Simulation summary

SrCaNCl [R-3m, #166]
functional: LDA
frequency of the lowest Γ-point optical mode (negative values denote imaginary frequencies): 59.33 cm^-1

tetragonal zirconium oxysulfide [P4/nmm, #129]
functional: r2SCAN
frequency of the lowest Γ-point optical mode (negative values denote imaginary frequencies): 166.3 cm^-1
lattice thermal conductivity (κxx + κyy + κzz)/3 at 300 K: 15.96 W/m-K
300 K lattice thermal conductivity (LTC) transverse to the c axis: 18.69 W/m-K
c-axis lattice thermal conductivity at 300 K: 10.50 W/m-K
directionally averaged lattice thermal conductivity at 300 K without isotope scattering: 16.40 W/m-K

TaWAu8 [Cmmm, #65]
functional: r2SCAN
frequency of the lowest Γ-point optical mode (negative values denote imaginary frequencies): 40.97 cm^-1

Hf2GaC [P6_3/mmc, #194]
functional: r2SCAN
frequency of the lowest Γ-point optical mode (negative values denote imaginary frequencies): 53.61 cm^-1

K2TlTaSe4 [I-42m, #121], -3.6% (001) biaxial strain
functional: PBEsol
frequency of the lowest Γ-point optical mode (negative values denote imaginary frequencies): 42.46 cm^-1
mean high-frequency relative permittivity: 6.169
polarization-averaged long-wavelength refractive index: 2.484
double refraction (ne − no): 0.430

Sn2BiSbSe5 [R3m, #160]
functional: r2SCAN+rVV10
frequency of the lowest Γ-point optical mode (negative values denote imaginary frequencies): 24.33 cm^-1

ZrIrCoAl [F-43m, #216], +2.4% (001) biaxial strain
functional: PBEsol
frequency of the lowest Γ-point optical mode (negative values denote imaginary frequencies): 150.6 cm^-1

GeSiC [P3m1, #156], uniaxially strained by -3% along [0001], zero transverse strain
functional: MACE-MPA-0 (machine-learned potential)
frequency of the lowest Γ-point optical mode (negative values denote imaginary frequencies): 85.59 cm^-1